Simulation summary

Al2Br2SSe (Pm) / r2SCAN+D3(BJ) / electron band mass 0.34 m_0